First-principles data

| Crystal | System | Method | Remark | Result |
|---|---|---|---|---|
| amorphous SiO2 surface with 4.1 OH groups per square nanometer | reaction (O)2Si(OEt)2* + H2O → (O)2Si(OH)(OEt)* + EtOH (co-reactant's ligand exchange; following O-H* + Si(OEt)4 → O-Si(OEt)3* + EtOH and then O-H* + O-Si(OEt)3* → (O)2Si(OEt)2* + EtOH; the grafted Si is bonded to two O of the surface), in-plane supercell area of 1.45 nm² | HSE06-D3(BJ)//r²SCAN+rVV10 with a ωB97M-V cluster correction | r2SCAN+rVV10 missed its lab check on barriers; one patch of a glass that a learned potential made | reaction barrier with respect to the adsorbed initial state 1.38 eV; saddle-point energy relative to the reactant asymptote 0.91 eV; reverse activation energy relative to the adsorbed products 1.31 eV |
| H-passivated Ge(100)-(2×1), each dimer atom bonded to one H | reaction Ge-H* + SiH3(NiPr2) → Ge-NiPr2* + SiH4 (ligand's swap with surface hydrogen), A = 1.28 nm² per surface cell | rev-vdW-DF2//r²SCAN+rVV10 | not checked against measurements | energy barrier measured from the adsorbed state 1.64 eV; ΔETS with reactants at infinite separation as reference 1.20 eV; reverse activation energy from the adsorbed products 0.98 eV; Ea,overall incl. desorption (largest energy increase from any state to a later one) 1.64 eV |